Compound, Symmetry, System, Functional, Remark, Result, lab value
Li2NbV4Mo7N16, Amm2, -, r2SCAN meta-GGA, -, site magnetic moment (max.) 0.94 μB; spontaneous magnetization 0.00 T; absolute DOS spin polarization at E_F 0.00 %; energetic preference for ferromagnetism over the lowest-lying alternative ordering -64 meV per magnetic atom, -
Ti2SnRu3O12, I4_1md, -, r2SCAN+U, -, atomic volume 10.8 Å^3/atom, -
KCN, C2/m, -, r2SCAN meta-GGA, -, bulk modulus 29 GPa, "KCN (cubic, Fm-3m): bulk modulus = 14.3 GPa (single crystal, 298 K, derived from single-crystal elastic constants)"
Sc2Rh5AlB2, P4/mbm, -, r2SCAN meta-GGA, -, bulk modulus 210 GPa, -
SrCrTiO6, P-1, -, r2SCAN meta-GGA, -, mass per unit volume 4.11 g cm⁻³; ΔE vs. competing phases 144 meV atom⁻¹; atomization energy per atom 5.67 eV/atom, -
V3Fe5Zn2, Cmmm, -, r2SCAN meta-GGA, -, site magnetic moment (max.) 2.71 μB; spontaneous magnetization 0.00 T; absolute DOS spin polarization at E_F 0.00 %, -
Ca5ZnO6, C2/m, -, r2SCAN meta-GGA, -, ΔH_f -2.90 eV/atom, -
Li2O, P-62m, -, r2SCAN meta-GGA, -, shear modulus G 60 GPa; tensile modulus 147 GPa, Li2O (Fm-3m): Young's modulus = 140 GPa (ceramic)
Y2MgSiO6, P2_1, -, r2SCAN+U, -, net magnetic moment μ 0.00 Bohr magnetons per atom, -
Sr4Ca2Pb2NF, I4/mmm, -, r2SCAN meta-GGA, -, net magnetic moment μ 0.00 Bohr magnetons per atom, -
HfVO3, R3c, "double counting: following, bands: r2scan, kelvin: 600", r2SCAN+DMFT at 600 K, -, "proportion of states on the magnetic ions at the poorer edge of the DMFT band gap, defined as 0 if the gap is absent or set by a broad band 51 %", -
Cu5InO4, I222, -, r2SCAN meta-GGA, -, ΔH_f -0.73 eV/atom, -
Ni2O3, Ia-3, "double counting: following, bands: r2scan, kelvin: 600", "r2SCAN+DMFT at 600 K, paramagnetic", -, "PM-phase electronic gap within DMFT 0.0 eV; maximum persistent local moment μ_loc (one Cartesian component, paramagnetic DMFT) 0.90 μB; max. local √⟨m_z²⟩ (DMFT) 1.41 μB", -
Tl2Ge2S5, C2/c, (001) facet, r2SCAN meta-GGA, -, specific surface energy 0.13 J m⁻², -
K3Cu5Te4, P-3m1, -, optB86b-vdW, -, net magnetic moment μ 0.00 Bohr magnetons per atom, -
La6Gd2O11, P6_3/mmc, -, r2SCAN meta-GGA, -, energy lowering from the most stable collinear to a spiral spin structure 5.5 meV per magnetic atom; spin rotation per unit length along the spiral propagation direction 615 ° per nm; spin-spiral period length 2π/q 6 Å; deviation from collinearity of the nearest mutually rotated spins in the spin spiral 60 deg, -
Ge4Mo2O9, Pbam, -, r2SCAN+U, -, net magnetic moment μ 0.00 Bohr magnetons per atom, -
ScTaB4, Immm, (102) facet, r2SCAN meta-GGA, -, specific surface energy 3.12 J m⁻², -
Ti4In3B2, Cmmm, -, r2SCAN meta-GGA, -, mass per unit volume 6.57 g cm⁻³; ΔE vs. competing phases 76 meV atom⁻¹; atomization energy per atom 4.74 eV/atom; electronic DOS g(E_F) 0.49 per eV per atom, -
AgCuPdO2, P2, -, r2SCAN meta-GGA, -, ΔH_f -0.45 eV/atom, -
Cu3GaO6, I4_1/amd, -, r2SCAN meta-GGA, -, site magnetic moment (max.) 1.01 μB; spontaneous magnetization 0.00 T; energetic preference for ferromagnetism over the lowest-lying alternative ordering -11 meV per magnetic atom, -
NaMnCrTe3, P-6c2, -, r2SCAN meta-GGA, -, ΔH_f -0.63 eV/atom, -
In(NO2)3, R-3, -, the RPA on formation and cohesion (on r2SCAN's orbitals), from fcc In, energy of formation from the elements within the RPA -0.33 eV/atom, -
Cu2PSe4, I-42m, -, r2SCAN+rVV10, -, ΔH_f -0.16 eV/atom, -